## In₂Ti in Cmmm, no. 65, (100) surface, film thickness 8.5 Å
HSE06 results
calculated energy gap: 0.0 eV

## AsMgSbSi in I2₁2₁2₁, no. 24
ωB97X results
calculated energy gap: 5.4 eV

## Rb₂SSe₃SrZn₂ in Cm, no. 8
DD-r2SCANH results
calculated energy gap: 3.3 eV

## Ni3C in P6322, (11-20) surface, 9.0 Å film
PBEsol results
calculated energy gap: 0.0 eV

## Zr6AlO in R-3
HSE06 results
calculated energy gap: 0.0 eV

## HfPo in P6₃/mmc, no. 194, (101̄0) surface, film thickness 6.4 Å
HSEsol results
calculated energy gap: 0.4 eV

## AuGaZr, slab model of the (110) surface, thickness ≈ 13 Å
r2SCAN results
calculated energy gap: 0.0 eV

## CuGaZn₃ in Cmcm, no. 63, (110) surface, film thickness 8.1 Å
HSE06 results
calculated energy gap: 0.0 eV